According to r²SCAN, ZrLiNaF6 in P312 has a mass density of 3.284 g/cm^3, an average nearest-neighbor distance ⟨dNN⟩ of 2.052 angstrom, a cell parameter a of 5.293 angstrom, a lattice parameter c of 4.901 angstrom and an average Na-site bond length (6 nearest neighbors) of 2.326 angstrom.

According to HSE06, GaZnMg2Ba in I4mm has a density of states within about 0.2 eV of the Fermi energy of 0.485 states/eV per atom.

At the GFN1-xTB (tight binding) level, In4NP2As in Amm2 shows a mean atomic volume of 24.4 Å³/atom.

At the PBEsol level, tetrataenite (FeNi) (-3% uniaxial strain along [100]) shows a density of states within about 0.2 eV of the Fermi energy of 0.644 states/eV per atom, an average vF of 4.469 10⁵ m/s, a spin polarization around the Fermi energy of -20.97 %, a maximum site-projected spin moment of 2.495 Bohr magnetons and a σ (uniaxial, tension positive) of -9.925 GPa. When unstrained Fe0.5Ni0.5 (alloy, Fm-3m) is measured, the ordered moment is 2.6 μB (for Fe, neutron diffraction and magnetometry).

According to PBEsol+SOC, CuBi2F8 in C2/m has a net magnetization of 0.09 μB/atom.

According to vdW-DF2, LiIr2Zr in P4/mmm has a density of states within about 0.2 eV of the Fermi energy of 0.638 states/eV per atom.

At the r2SCAN+D3(BJ)-ATM level, In2Ba3O6 in I4/mmm (-1% biaxial strain in the (110) plane) shows an average ε∞ of 4.252 and a directionally averaged long-wavelength refractive index of 2.062.

At the r²SCAN level, CuRh2MgB in P4/mmm shows a ρ(300 K) of 24.6 uOhm cm.